DFT results

## adsorbate-free amorphous Al2O3, reaction Al* + WF6(g) → [1 W in Al's place, with 3 F adsorbed]* + AlF3(g) at a top Al atom (originally bonded to 3 O), 1.11 nm² supercell
RPBE//r2SCAN+rVV10 results
remark: not checked against measurements; one patch of a glass that a learned potential made
reaction energy of the conversion: -2.70 eV

## bare β-Ga2O3(010), reaction Ga* + SiBr4(g) → [1 Si in Ga's place, with 1 Br adsorbed]* + GaBr3(g) at a top Ga atom (originally bonded to 3 O), 1.37 nm² cell
RPBE//r2SCAN+rVV10 results
remark: not checked against measurements; the surface is metastable, as it has a lower form
reaction energy of the conversion: -4.09 eV

## bare amorphous HfO2, reaction Hf* + WF6(g) → [1 W in Hf's place, with 2 F adsorbed]* + HfF4(g) at a top Hf atom (originally bonded to 5 O), 1.19 nm² cell
HSE06-D3(BJ)//r2SCAN+rVV10 results
remark: not checked against measurements; one patch of a glass that a learned potential made
reaction energy of the conversion: -3.08 eV